Simulation summary

monoclinic zirconium oxide, complex of Sr at the Zr position and H at an interstitial site, q = -1 by r2SCAN (remark: such values missed their lab check, which had only other elements) => zirconium 3d initial-state core-level shift (CLS) in binding energy with respect to the pristine crystal, for the one atom with the lower value among 2 inequivalent types 2.6 Å from the center of the defect -0.24 eV, initial-state ΔE_B(Zr 3d) w.r.t. perfect crystal (one atom at r = 2.6 Å from defect center, higher-valued of 2 site types at this r) 0.01 eV, initial-state Zr 3d BE shift vs. pristine bulk (one atom, 3.2 Å from defect center) -0.42 eV, initial-state Zr 3d BE shift vs. pristine bulk (one atom, 4.4 Å from defect center) -0.07 eV
ZrSiO4 [I41/amd], N on O's site next to P on Si's site, charge 0 by r2SCAN (remark: such values missed their lab check, which had only other elements) => initial-state Zr 3d BE shift vs. pristine bulk (one atom, 2.5 Å from defect center) -0.24 eV, initial-state Zr 3d BE shift vs. pristine bulk (one atom, 2.8 Å from defect center) -0.36 eV, initial-state Zr 3d BE shift vs. pristine bulk (one atom, 3.6 Å from defect center) 0.11 eV, initial-state Zr 3d BE shift vs. pristine bulk (one atom, 3.9 Å from defect center) 0.15 eV, initial-state Zr 3d BE shift vs. pristine bulk (one atom, 4.0 Å from defect center) 0.15 eV